Sn2GeSi [Pmm2] | PBEsol | volume 27.7 Å³ per atom